Q: What does B2GP-PLYP-D3(BJ)//ωB97X-D3(BJ) give for the gas-phase dissociative ionization e⁻ + AsH(OMe) → AsH⁺ + OCH3 + 2 e⁻ (remark: not checked against measurements)?
A: The thermochemical threshold at 0 K is 12.29 eV.

Task: estimate the CCSD(T)//ωB97X-D3(BJ) result for the gas-phase dissociative electron attachment e⁻ + AlH2(NEtMe) → AlH(NEtMe) + H⁻ (remark: not checked against measurements).
Answer: thermochemical threshold at 0 K 2.94 eV

Task: estimate the B2GP-PLYP-D3(BJ)//ωB97X-D3(BJ) result for the gas-phase dissociative electron attachment e⁻ + SiCl4(PMe3) → SiCl3(PMe3)⁻ (as loosely held pieces) + Cl (remark: not checked against measurements).
Answer: thermochemical threshold at 0 K 1.68 eV

Task: estimate the CCSD(T)//ωB97X-D3(BJ) result for the gas-phase dissociative electron attachment e⁻ + Bi(NMe2) → Bi + NMe2⁻ (remark: not checked against measurements; a ground state's spin is unsure).
Answer: thermochemical threshold at 0 K 0.95 eV

Q: What does r2SCAN-D4//ωB97X-D3(BJ) give for the gas-phase dissociative electron attachment e⁻ + Zr(CH2tBu)Cl3 → ZrCl3 + CH2tBu⁻ (remark: not checked against measurements)?
A: The thermochemical threshold at 0 K is 2.76 eV.

Q: What does ωB97M-V//ωB97X-D3(BJ) give for the gas-phase ion-pair formation e⁻ + ZnMe(SMe) → ZnMe⁺ + SMe⁻ + e⁻ (remark: not checked against measurements)?
A: The thermochemical threshold at 0 K is 8.84 eV.

Task: estimate the PBE0-D3(BJ)//ωB97X-D3(BJ) result for the ionizing collision of an electron with a free CCl3O molecule producing COCl2 + Cl⁺ + 2e (parent molecule: trichloromethoxy radical) (remark: not checked against measurements).
Answer: thermochemical threshold at 0 K 12.47 eV

Task: estimate the PBE0-D3(BJ)//ωB97X-D3(BJ) result for CH⁻ formation from gaseous HCN by electron-induced ion-pair dissociation with loss of N⁺ (parent molecule: hydrogen cyanide) (remark: not checked against measurements).
Answer: thermochemical threshold at 0 K 22.92 eV

Task: estimate the CCSD(T)//ωB97X-D3(BJ) result for the ionizing collision of an electron with a free PtOBr2 molecule producing PtBr2 + O⁺ + 2e (remark: not checked against measurements; a ground state's spin is unsure).
Answer: thermochemical threshold at 0 K 16.02 eV

Q: What does r2SCAN-D4//ωB97X-D3(BJ) give for the gas-phase dissociative electron attachment e⁻ + HfCp(OMe)3 → HfCp(OMe)2 + OCH3⁻ (remark: not checked against measurements)?
A: The thermochemical threshold at 0 K is 3.26 eV.

Q: What does ωB97M-V//ωB97X-D3(BJ) give for the gas-phase dissociative electron attachment e⁻ + SiF2ClBr → SiF2Br⁻ + Cl (remark: not checked against measurements)?
A: The thermochemical threshold at 0 K is 2.04 eV.

Task: estimate the PBE0-D3(BJ)//ωB97X-D3(BJ) result for the gas-phase dissociative electron attachment e⁻ + TiCl3(NMe2) → TiCl2(NMe2)⁻ + Cl (remark: not checked against measurements).
Answer: thermochemical threshold at 0 K 2.92 eV

Q: What does r2SCAN-D4//ωB97X-D3(BJ) give for the gas-phase dissociative electron attachment e⁻ + InMe(SH) → InMe⁻ + SH (remark: not checked against measurements)?
A: The thermochemical threshold at 0 K is 1.69 eV.

Task: estimate the ωB97M-V//ωB97X-D3(BJ) result for the gas-phase dissociative ionization e⁻ + HfCl2(OiPr) → HfCl(OiPr)⁺ + Cl + 2 e⁻ (remark: not checked against measurements).
Answer: thermochemical threshold at 0 K 11.86 eV

Task: estimate the B2GP-PLYP-D3(BJ)//ωB97X-D3(BJ) result for the gas-phase ion-pair formation e⁻ + PhNHMe → Ph⁻ + NHMe⁺ (rearranged) + e⁻ (parent molecule: N-methylaniline) (remark: not checked against measurements).
Answer: thermochemical threshold at 0 K 9.16 eV

Task: estimate the r2SCAN-D4//ωB97X-D3(BJ) result for the ionizing collision of an electron with a free PH2Br molecule producing PHBr + H⁺ + 2e (remark: not checked against measurements).
Answer: thermochemical threshold at 0 K 16.71 eV